Simulation summary

Within rev-vdW-DF2, Cs₄I₁₂SnZr (R3̄m, rhombohedral) (remark: doubtful: it includes the strain energy of another functional's geometry) is found to have a ΔHf of -1.41 eV per atom.